{"formula": "tetragonal B₂PSb", "sg": "P4̄m2", "case": "at 4 GPa", "xc": "GGA-PBEsol", "lowest optical phonon at the zone centre (negative if imaginary) [cm⁻¹]": 198.6, "mean lattice thermal conductivity at 300 K [W/(m K)]": 220.5, "lattice thermal conductivity across the c axis at 300 K [W/(m K)]": 252.2, "lattice thermal conductivity along the c axis at 300 K [W/(m K)]": 157.0, "mean lattice thermal conductivity at 300 K with a single isotope of each element [W/(m K)]": 290.7}